## orthorhombic W$_2$TeO$_9$ [Cmmm, No. 65], sheared by +3% between the [100] and [001] axes
WC results
remark: doubtful
electron effective mass m*: 0.21 m_e

## monoclinic Au$_5$Cu$_3$Sn$_8$ [C2/m, No. 12], +1.5% (001) biaxial strain
r2SCAN results
lattice parameter a: 13.21 Å
cell length b: 4.357 Å
unit-cell edge length c: 12.87 Å
volumetric mass density: 10.23 g/cm^3
average nearest-neighbor distance: 2.702 Å
smallest first-neighbour distance of copper: 2.629 Å

## orthorhombic Ga$_3$Al$_2$N$_2$Sb$_3$ [Imm2, No. 44]
PET-MAD-S 1.6 (machine-learned potential) results
formation enthalpy: -0.15 eV atom⁻¹

## triclinic Mg$_4$Sn$_2$SiGeN$_8$ [P1, No. 1]
HSE06@PBE results
theoretical direct band gap: 3.055 eV